clean AlN(10-10) surface, ordered monolayer of C6H6O (R-OH → RO* + H*, R = phenyl, H* on a surface anion), grafting density 3.24 molecules/nm², 1 per simulation cell by rev-vdW-DF2 (remark: this kind of calculation missed its lab check; such changes were mostly too negative) => surface-dipole contribution to the work function change on coating (vacuum-level step, no band bending) -0.85 eV
bare Pt(111), ordered monolayer of the phosphonic acid C12H27O3P (R-PO(OH)2 → RPO3* + H2, R = dodecyl), 3.75 molecules per nm², 1 per cell by rev-vdW-DF2 (remark: this kind of calculation missed its lab check; such changes were mostly too negative) => ΔWF upon coating -1.43 eV
clean (101) facet of anatase-phase TiO<sub>2</sub>, ordered monolayer of the thiol C7H8S (R-SH → RS* + H*, R = benzyl, H* on a surface anion), grafting density 3.45 molecules/nm², 2 per simulation cell by BEEF-vdW on rev-vdW-DF2 geometries (remark: this kind of calculation missed its lab check; such changes were mostly too negative; protons moved, so the layer isn't quite the equation's product) => surface-dipole contribution to the work function change on coating (vacuum-level step, no band bending) -1.48 eV
bare (0001)-oriented rhenium surface, ordered monolayer of the phosphonic acid C4H11O3P (R-PO(OH)2 → RPO3H* + ½ H2, R = butyl), grafting density 5.08 molecules/nm², 1 per simulation cell by optB88-vdW on rev-vdW-DF2 geometries (remark: this kind of calculation missed its lab check; such changes were mostly too negative; noisy by about 0.05 eV) => ΔWF upon coating -2.72 eV
wurtzite ZnO, clean (10-10) surface, ordered monolayer of the carboxylic acid C13H23F3O2 (R-COOH → RCOO* + H*, R = 12,12,12-trifluorododecyl, H* on a surface anion), grafting density 2.39 molecules/nm², 2 per simulation cell by optB88-vdW on rev-vdW-DF2 geometries (remark: this kind of calculation missed its lab check; such changes were mostly too negative) => surface-dipole contribution to the work function change on coating (vacuum-level step, no band bending) -0.67 eV
bare Ru(0001), ordered monolayer of the alkyne C12H5F17 (R-C≡CH → RCC* + ½ H2, R = 1H,1H,2H,2H-perfluorodecyl), 2.65 molecules per nm², 1 per cell by optB88-vdW on rev-vdW-DF2 geometries (remark: this kind of calculation missed its lab check; such changes were mostly too negative; noisy by about 0.05 eV) => ΔWF upon coating 0.45 eV
bare WC(0001), ending in W, ordered monolayer of the phosphonic acid C18H39O3P (R-PO(OH)2 → RPO3H* + ½ H2, R = octadecyl), grafting density 3.42 molecules/nm², 1 per simulation cell by BEEF-vdW on rev-vdW-DF2 geometries (remark: this kind of calculation missed its lab check; such changes were mostly too negative) => ΔWF upon coating -2.41 eV
tetragonal W<sub>2</sub>N of β-Mo<sub>2</sub>N type, bare (001) surface, ordered monolayer of the carboxylic acid C5H10O2 (R-COOH → RCOO* + ½ H2, R = butyl), grafting density 5.46 molecules/nm², 1 per simulation cell by BEEF-vdW on rev-vdW-DF2 geometries (remark: this kind of calculation missed its lab check; such changes were mostly too negative) => ΔWF upon coating -1.43 eV
clean GaN(10-10) surface, ordered monolayer of the sulfonic acid C12H26O3S (R-SO3H → RSO3* + H*, R = dodecyl, H* on a surface anion), grafting density 2.43 molecules/nm², 2 per simulation cell by optB88-vdW on rev-vdW-DF2 geometries (remark: this kind of calculation missed its lab check; such changes were mostly too negative) => surface-dipole contribution to the work function change on coating (vacuum-level step, no band bending) -0.47 eV
bare (110)-oriented tantalum surface, ordered monolayer of the phosphonic acid C11H23O3P (R-PO(OH)2 → RPO3H* + ½ H2, R = undec-10-enyl), grafting density 4.35 molecules/nm², 1 per simulation cell by rev-vdW-DF2 (remark: this kind of calculation missed its lab check; such changes were mostly too negative) => ΔWF upon coating -2.22 eV
OH-terminated α-quartz SiO<sub>2</sub>(0001) with 9.7 geminal OH groups per nm², ordered monolayer of the silanetriol C7H10O3Si (O-H* + R-Si(OH)3 → O-Si(OH)2R* + H2O, R = benzyl), grafting density 3.25 molecules/nm², 2 per simulation cell by r²SCAN+rVV10 on rev-vdW-DF2 geometries (remark: this kind of calculation missed its lab check; such changes were mostly too negative; the silanes aren't cross-linked) => surface-dipole contribution to the work function change on coating (vacuum-level step, no band bending) -0.60 eV
bare hexagonal La2O3(0001), ordered monolayer of the amine C6H7N (R-NH2 → RNH2*, R = phenyl), 2.99 molecules per nm², 2 per cell by rev-vdW-DF2 (remark: this kind of calculation missed its lab check; such changes were mostly too negative) => surface-dipole contribution to the work function change on coating (vacuum-level step, no band bending) -0.49 eV
bare Co(0001), ordered monolayer of the phosphonic acid C11H26NO3P (R-PO(OH)2 → RPO3H* + ½ H2, R = 11-aminoundecyl), 3.17 molecules per nm², 1 per cell by optB88-vdW on rev-vdW-DF2 geometries (remark: this kind of calculation missed its lab check; such changes were mostly too negative; noisy by about 0.05 eV) => ΔWF upon coating -1.56 eV
bare (110)-oriented niobium surface, ordered monolayer of the carboxylic acid C7H6O2 (R-COOH → RCOO* + ½ H2, R = phenyl), grafting density 5.21 molecules/nm², 2 per simulation cell by BEEF-vdW on rev-vdW-DF2 geometries (remark: this kind of calculation missed its lab check; such changes were mostly too negative; a carboxylate has bent over, and binds through its carbon too) => ΔWF upon coating -0.92 eV
bare (111)-oriented nickel surface, ordered monolayer of the phosphonic acid C12H11O3P (R-PO(OH)2 → RPO3H* + ½ H2, R = biphenyl-4-yl), grafting density 3.85 molecules/nm², 2 per simulation cell by rev-vdW-DF2 (remark: this kind of calculation missed its lab check; such changes were mostly too negative) => ΔWF upon coating -2.00 eV
clean RuAl(110) surface, ordered monolayer of the thiol C2H6S (R-SH → RS* + ½ H2, R = ethyl), grafting density 3.99 molecules/nm², 1 per simulation cell by rev-vdW-DF2 (remark: this kind of calculation missed its lab check; r2SCAN+rVV10's magnetism here may be an artefact; such changes were mostly too negative) => ΔWF upon coating -1.26 eV